DFT results

Formula, Case, Method, Remark, Segregation energy from a substitutional site in bulk RhAl (negative if bound) (most stable site) [eV]
chlorine atom replacing aluminum at the Σ3 [1-10](112) symmetric tilt grain boundary in RhAl of CsCl type, 1 solute atom per 0.87 nm², r²SCAN, not checked against measurements, -1.05